Simulation summary

Crystal & Symmetry & Case & Theory & Defect formation energy E_form of a closely spaced antisite pair [eV] \\
\hline
ScTi2N2 & #71 & interchange of one Sc atom and one Ti atom, charge: 0 & DFT-r2SCAN & 0.40 \\